Calculated properties

compound	system	theory	remark	result
amorphous indium gallium oxide with an atomic In:Ga ratio of 1:5	O atom (bonded to 1 In and 2 Ga; 3.80 Å from the defect) at interstitial H (charge +1; as a hydroxyl; nearest metals Ga at 2.2 Å, Ga at 2.5 Å, In at 2.6 Å, Ga at 2.8 Å and Ga at 3.0 Å)	r²SCAN	such values missed their lab check; a learned potential made the glass	¹⁷O NMR quadrupolar coupling parameter C_Q 6.85 MHz; EFG asymmetry parameter η 0.28
amorphous In-Ga-Zn oxide (In:Ga:Zn = 10:1:1)	O atom (bonded to 2 In and 1 Ga; 3.43 Å from the defect) at interstitial H (charge -1; as a hydroxyl; nearest metals In at 2.5 Å, In at 2.6 Å, In at 2.7 Å, In at 2.7 Å and In at 3.0 Å)	r²SCAN	such values missed their lab check; a learned potential made the glass; it may ionize in a larger cell; metals trap two of the electrons, and in HSE06 such forms are almost never as stable as charge +1; includes a lasting rearrangement of the glass	¹⁷O NMR quadrupolar coupling parameter C_Q -5.04 MHz; EFG asymmetry parameter η 0.54
amorphous indium zinc oxide with an atomic In:Zn ratio of 1:1	O atom (neighbours In at 2.05 Å (which has 4 O), In at 2.06 Å (5 O), In at 2.15 Å (6 O); 3.3 Å from the defect) at an O vacancy (charge +2; the missing O was bonded to 4 In; nearest metals In at 2.3 Å, In at 2.5 Å, In at 2.7 Å, In at 2.8 Å and Zn at 3.1 Å)	LAK on r2SCAN geometries	such values missed their lab check; a learned potential made the glass; includes a lasting rearrangement of the glass	¹⁷O NMR quadrupolar coupling parameter C_Q 6.51 MHz; EFG asymmetry parameter η 0.24
amorphous In-Ga-Zn oxide (In:Ga:Zn = 1:3:2)	O atom (bonded to 2 In and 1 Ga; 2.37 Å from the defect) at interstitial H (charge +1; as a hydroxyl; nearest metals Ga at 2.4 Å, In at 2.6 Å, Ga at 2.7 Å, Zn at 2.9 Å and Ga at 3.2 Å)	LAK on r2SCAN geometries	such values missed their lab check; a learned potential made the glass	¹⁷O NMR quadrupolar coupling parameter C_Q 3.37 MHz
amorphous gallium zinc oxide with an atomic Ga:Zn ratio of 1:2	O atom (bonded to 2 Ga and 2 Zn; 3.40 Å from the defect) at an O vacancy holding two H (charge +2; as one H on metal and a hydroxyl; the missing O was bonded to 2 Ga and 1 Zn; nearest metals Ga at 1.9 Å, Ga at 1.9 Å, Ga at 2.9 Å, Zn at 3.0 Å and Zn at 3.3 Å)	r²SCAN	such values missed their lab check; a learned potential made the glass	¹⁷O NMR quadrupolar coupling parameter C_Q -2.28 MHz; EFG asymmetry parameter η 0.73
amorphous Ga-Zn oxide (Ga:Zn = 2:1)	O atom (bonded to 3 Ga; 3.52 Å from the defect) at an O vacancy (charge +2; the missing O was bonded to 2 Ga and 1 Zn; nearest metals Ga at 1.9 Å, Ga at 2.1 Å, Zn at 2.5 Å, Ga at 3.4 Å and Ga at 3.5 Å)	r²SCAN	such values missed their lab check; a learned potential made the glass	¹⁷O NMR quadrupolar coupling parameter C_Q 5.25 MHz; EFG asymmetry parameter η 0.38
amorphous indium zinc oxide with an atomic In:Zn ratio of 2:1	O atom (bonded to 4 In at 2.13 to 2.40 Å), pristine, quenched model 7	LAK on r2SCAN geometries	such values missed their lab check; a learned potential made the glass	¹⁷O NMR quadrupolar coupling parameter C_Q 2.00 MHz
amorphous InGaZnO4 (cooled at 3 K/ps)	O atom (bonded to 2 Ga and 1 Zn; 2.28 Å from the defect) at an O vacancy with one H 2.4 Å away (charge -1; as H on metal; the missing O was bonded to 2 Ga and 1 Zn; the metals nearest to the vacant site are Zn at 1.4 Å, Ga at 1.4 Å, Ga at 2.0 Å, Zn at 3.4 Å and Zn at 3.7 Å)	HSE06 on r2SCAN geometries	such values missed their lab check; a learned potential made the glass; it may ionize in a larger cell; metals trap two of the electrons, and in HSE06 such forms are almost never as stable as charge +1	¹⁷O NMR quadrupolar coupling parameter C_Q -6.55 MHz
amorphous mixed oxide of indium, gallium and zinc in the atomic proportions 1:3:6	O atom (bonded to 1 In and 3 Zn; 3.61 Å from the defect) at an O vacancy (charge 0; the missing O was bonded to 1 Ga and 3 Zn; nearest metals Ga at 1.4 Å, Zn at 1.7 Å, Zn at 1.8 Å, Zn at 2.5 Å and Zn at 3.5 Å)	LAK on r2SCAN geometries	such values missed their lab check; a learned potential made the glass	¹⁷O NMR quadrupolar coupling parameter C_Q -2.63 MHz
amorphous indium gallium oxide with an atomic In:Ga ratio of 3:1	O atom (bonded to 1 In and 2 Ga; to 2 Ga without the defect; 3.70 Å from the defect) at interstitial H (charge +1; as a hydroxyl; nearest metals Ga at 2.2 Å, In at 2.6 Å, In at 3.0 Å, Ga at 3.1 Å and In at 3.2 Å)	HSE06 on r2SCAN geometries	such values missed their lab check; a learned potential made the glass	¹⁷O NMR quadrupolar coupling parameter C_Q 4.70 MHz
amorphous mixed oxide of indium, gallium and zinc in the atomic proportions 1:4:1	O atom (bonded to 1 Ga and 2 Zn; 3.01 Å from the defect) at an O vacancy holding one H (charge -1; as H on metal; the missing O was bonded to 1 In and 2 Ga; nearest metals In at 1.7 Å, Ga at 1.9 Å, Ga at 1.9 Å, Ga at 3.2 Å and Ga at 3.6 Å)	r²SCAN	such values missed their lab check; a learned potential made the glass; metals trap two of the electrons, and in HSE06 such forms are almost never as stable as charge +1	¹⁷O NMR quadrupolar coupling parameter C_Q 5.42 MHz; EFG asymmetry parameter η 0.76
amorphous mixed oxide of indium, gallium and zinc in the atomic proportions 2:1:2	O atom (bonded to 2 In and 1 Zn at 1.90 to 2.04 Å), pristine, quenched model 6	LAK on r2SCAN geometries	such values missed their lab check; a learned potential made the glass	¹⁷O NMR quadrupolar coupling parameter C_Q 3.70 MHz
amorphous mixed oxide of indium, gallium and zinc in the atomic proportions 1:2:1	O atom (bonded to 1 In, 1 Ga and 2 Zn at 1.88 to 2.32 Å) (the lower in coupling of 2 such), pristine, quenched model 5	r2SCAN with semicore states	such values missed their lab check; a learned potential made the glass	¹⁷O NMR quadrupolar coupling parameter C_Q -2.75 MHz
amorphous In-Ga oxide (In:Ga = 2:1)	O atom (bonded to 3 In and 1 Ga; 2.89 Å from the defect) at interstitial H (charge +1; as a hydroxyl; nearest metals Ga at 2.6 Å, In at 2.7 Å, In at 2.8 Å, In at 2.8 Å and Ga at 3.1 Å)	LAK on r2SCAN geometries	such values missed their lab check; a learned potential made the glass; the sign means little, as η is near 1	¹⁷O NMR quadrupolar coupling parameter C_Q 2.22 MHz
amorphous indium zinc oxide with an atomic In:Zn ratio of 1:2	O atom (bonded to 1 In and 4 Zn at 2.01 to 2.29 Å), pristine, quenched model 6	LAK on r2SCAN geometries	such values missed their lab check; a learned potential made the glass	¹⁷O NMR quadrupolar coupling parameter C_Q 1.44 MHz
amorphous indium gallium oxide with an atomic In:Ga ratio of 1:2	O atom (bonded to 1 In and 2 Ga; 3.32 Å from the defect) at an O vacancy (charge +2; the missing O was bonded to 3 Ga; nearest metals Ga at 2.1 Å, Ga at 2.4 Å, Ga at 2.5 Å, In at 3.2 Å and Ga at 3.3 Å)	r²SCAN	such values missed their lab check; a learned potential made the glass	¹⁷O NMR quadrupolar coupling parameter C_Q 4.18 MHz; EFG asymmetry parameter η 0.84
amorphous mixed oxide of indium, gallium and zinc in the atomic proportions 2:3:1	O atom (bonded to 1 In and 2 Ga at 1.84 to 2.16 Å), pristine, quenched model 6	LAK on r2SCAN geometries	such values missed their lab check; a learned potential made the glass	¹⁷O NMR quadrupolar coupling parameter C_Q 4.71 MHz
amorphous mixed oxide of indium, gallium and zinc in the atomic proportions 4:1:1	O atom (bonded to 4 In; 2.81 Å from the defect) at an O vacancy holding one H (charge -1; as H on metal; the missing O was bonded to 3 In and 1 Zn; nearest metals In at 1.9 Å, Zn at 2.2 Å, In at 2.3 Å, In at 2.5 Å and Ga at 3.2 Å)	r²SCAN	such values missed their lab check; a learned potential made the glass; it may ionize in a larger cell; metals trap two of the electrons, and in HSE06 such forms are almost never as stable as charge +1	¹⁷O NMR quadrupolar coupling parameter C_Q 3.16 MHz; EFG asymmetry parameter η 0.54
amorphous indium zinc oxide with an atomic In:Zn ratio of 1:3	O atom (bonded to 1 In and 3 Zn; 3.98 Å from the defect) at interstitial H (charge -1; as a hydroxyl; nearest metals Zn at 2.5 Å, Zn at 2.6 Å, Zn at 2.7 Å, Zn at 2.7 Å and In at 2.9 Å)	r²SCAN	such values missed their lab check; a learned potential made the glass; it may ionize in a larger cell; metals trap two of the electrons, and in HSE06 such forms are almost never as stable as charge +1; includes a lasting rearrangement of the glass	¹⁷O NMR quadrupolar coupling parameter C_Q -2.11 MHz; EFG asymmetry parameter η 0.54
amorphous gallium zinc oxide with an atomic Ga:Zn ratio of 1:1	O atom (bonded to 2 Ga and 2 Zn at 1.85 to 2.25 Å), pristine, quenched model 4	LAK on r2SCAN geometries	such values missed their lab check; a learned potential made the glass	¹⁷O NMR quadrupolar coupling parameter C_Q -3.22 MHz
amorphous mixed oxide of indium, gallium and zinc in the atomic proportions 3:2:1	O atom (bonded to 1 In and 2 Ga; 2.65 Å from the defect) at an O vacancy holding one H (charge -1; as H on metal; the missing O was bonded to 2 In and 2 Ga; nearest metals Ga at 1.6 Å, Ga at 1.7 Å, In at 2.5 Å, In at 2.9 Å and In at 3.5 Å)	r²SCAN	such values missed their lab check; a learned potential made the glass; metals trap two of the electrons, and in HSE06 such forms are almost never as stable as charge +1; includes a lasting rearrangement of the glass	¹⁷O NMR quadrupolar coupling parameter C_Q 5.56 MHz; EFG asymmetry parameter η 0.11
amorphous mixed oxide of indium, gallium and zinc in the atomic proportions 1:1:4	O atom (bonded to 2 In and 2 Zn at 1.92 to 2.27 Å), pristine, quenched model 5	r2SCAN with semicore states	such values missed their lab check; a learned potential made the glass; the sign means little, as η is near 1	¹⁷O NMR quadrupolar coupling parameter C_Q 2.89 MHz
amorphous indium zinc oxide with an atomic In:Zn ratio of 1:5	O atom (bonded to 4 Zn; 3.83 Å from the defect) at interstitial H (charge -1; as a hydroxyl; nearest metals Zn at 2.4 Å, Zn at 2.5 Å, Zn at 2.7 Å, Zn at 2.8 Å and In at 2.8 Å)	r²SCAN	such values missed their lab check; a learned potential made the glass; it may ionize in a larger cell; metals trap two of the electrons, and in HSE06 such forms are almost never as stable as charge +1; includes a lasting rearrangement of the glass	¹⁷O NMR quadrupolar coupling parameter C_Q 3.17 MHz; EFG asymmetry parameter η 0.59
amorphous indium gallium oxide with an atomic In:Ga ratio of 1:1	O atom (neighbours Ga at 1.84 Å (which has 4 O), In at 2.09 Å (4 O), In at 2.15 Å (6 O); 3.58 Å from the defect) at an O vacancy holding one H (charge -1; as H on metal; the missing O was bonded to 4 In; nearest metals In at 2.0 Å, In at 2.1 Å, In at 2.3 Å, In at 2.4 Å and In at 3.8 Å)	LAK on r2SCAN geometries	such values missed their lab check; a learned potential made the glass; it may ionize in a larger cell; metals trap two of the electrons, and in HSE06 such forms are almost never as stable as charge +1	¹⁷O NMR quadrupolar coupling parameter C_Q 3.83 MHz; EFG asymmetry parameter η 0.42